According to r²SCAN, InSnF3 in P212121 has a calculated minimum direct band gap of 2.29 eV.

According to RPBE, Pd₃Ag/Ru(0001) under −1.5% strain at 120 °C has a center of the d band of -2.26 eV and an energy of the most favorable exchange with the second layer of 1.84 eV.

According to r2SCAN+rVV10, La₂NiSb in Pnma, orthorhombic has a mass density of 6.90 g/cm^3, an energy relative to competing phases of -19 meV atom⁻¹, a cohesive energy per atom of 4.95 eV atom⁻¹ and a DOS(EF) of 0.29 per eV per atom.

At the HSE level, Nd₂Ta₂O₇Cl₂ in C2/m, monoclinic (remark: 4f levels left out) shows a calculated band gap Eg of 4.8 eV.

According to r2SCAN+U, ZnMnO₃ in R3̄, rhombohedral has an average volume per atom of 10 Å³ per atom.

At the band alignment in G0W0 (on r2SCAN's bands) level, the (010) monoclinic ZnWO₄ surface shows an IP (G0W0) of 8.23 eV and a G0W0 electron affinity of the most stable surface of 3.73 eV.

At the r2SCAN+rVV10 level, the (111) Hf₂MoPd surface in Fm3̄m, cubic shows a work function of 3.9 eV.

At the HSE (33% exact exchange) defect energies in mass action level, K-doped SnSe (10^16 cm⁻³) grown at 320 °C with an anion share of 1 shows a base-10 logarithm of the hole concentration per cm³ of 18.06 and a chemical-potential supersaturation of 0.0398 eV.

According to VASP (PBEsol with hybrid band edges), CuI, doped with 10^16.5 cm⁻³ Se, grown at 200 °C with anion share 0.7 has a base-10 logarithm of the hole concentration per cm³ of 18.55, an acceptor binding energy of 0.375 eV, a log₁₀ solid solubility (cm⁻³) of 15.09 and a chemical-potential supersaturation of 0.0661 eV.

At the HSE06, with the vacuum from r2SCAN+rVV10 level, the (0001) GaAlS₃ surface in P3̄m1, trigonal shows an IP (HSE06, most stable facet) of 7.97 eV and an EA (HSE06) of 5.16 eV.

At the DFT code (r2SCAN) level, the 4H polytype of SiC containing 10^18 Al dopant atoms/cm³ after growth at 1525 °C with anion share 1 (remark: an upper limit) shows a decimal logarithm of the compensation charge density in cm⁻³ of 12.

At the r2SCAN+rVV10 level, CaAl₂O(BO₃)₂ in R32, rhombohedral shows a mh* along the heaviest direction of 16.89 m0, an energy separation to the next band at the valence band maximum of 0.32 eV, a minimum interband spacing to the next-higher band over near-edge electron states of 1.95 eV and a minimum VB1–VB2 splitting over states near the VBM of 0.00 eV.

According to HSE, Ba₂SbH in P4/nmm, tetragonal has a calculated band gap Eg of 1.2 eV.

According to r2SCAN+rVV10, the (101̄7) LiMoN₂ surface in R3m, rhombohedral has a γ_surf of 1.4 J m-2.

According to r²SCAN, Hf₆Hg₄C₅ in P3̄m1, trigonal has a mass density of 13.44 g/cm^3, an energy relative to competing phases of 24 meV atom⁻¹, a cohesive energy per atom of 5.96 eV atom⁻¹ and a DOS(EF) of 0.35 per eV per atom.

At the r²SCAN level, BaSrHgF₆ in P3m1, trigonal shows a heat of formation of -3.3 eV atom⁻¹.

According to r²SCAN, Ir₂AlSi in Fm3̄m, cubic (spin-restricted) has an average volume per atom of 13 Å³ per atom.

According to GGA-PBE, polycrystalline Cu containing 0.05% Nb (grain size 200 nm, Σ5(100) twist boundaries) has a host-metal activation energy in the covered boundary of 1.18 eV and an energy of segregation of -0.712 eV.

At the GGA-PBE level, the (101) surface of SrGa4 in I4/mmm shows a γ_surf of 0.7 J m-2.

At the r²SCAN level, TlCuZrSe₃ in Cmcm, orthorhombic shows a calculated band gap Eg of 0.5 eV.

At the r2SCAN+D4 level, Si(SO4)2 in R-3c shows an E_exf per unit area of 11.9 meV/Å^2.

According to r²SCAN, KScCl₂F₂ in P4/mmm, tetragonal has a shear modulus μ of 22 GPa and a Young's modulus E of 57 GPa.

According to HSE06+D3, CdGa₂SeS₃ in P2, monoclinic has a magnetic moment per atom of 0.0 μ_B/atom.

According to r²SCAN, DyNiZn in P6̄2m, hexagonal has a mass density of 9.12 g/cm^3, an energy relative to competing phases of 5 meV atom⁻¹ and a DOS(EF) of 0.71 per eV per atom.